An N atom (in Cl3H3MoN2; bonded to 2 H and N; donating an H bond to O) of the adsorbed product of the step O-MoCl4* + N2H4 → O-MoCl3(NHNH2)* + HCl (earlier: MoCl5 binds at O-H and loses Cl as HCl) on α-cristobalite SiO$_{2}$(101) surface with 4.9 single silanol groups per nm² (coverage = 0.61/nm2) was studied in PBEsol ΔSCF on r²SCAN+rVV10 geometries (remark: not checked against measurements; the product may have lower forms), where its ΔBE(N 1s) vs. N bonded to 2 H and N in N$_{2}$H$_{4}$(g) equals -0.23 eV.
A complex of boron incorporated on the silicon sublattice and phosphorus incorporated on the silicon sublattice in beta-Si$_{3}$N$_{4}$ in P6$_{3}$/m, hexagonal (charge 0, atom: N with 1 P at 1.63 Å, 1 Si at 1.76 Å and 1 B at 1.77 Å, 1.6 Å from the defect) was studied in PBEsol ΔSCF on r²SCAN geometries (remark: such values missed their lab check), where its ΔE$_{B}$(N 1s) relative to the same site in the perfect lattice equals 0.29 eV and its N 1s XPS chemical shift vs. the mean of all nitrogen sites in the defect-free crystal equals 0.39 eV.